Calculated properties

Within DFT-PBEsol, Au2O2Se (space group I4/mmm) is found to have a mean atomic volume of 14.2 A^3/atom.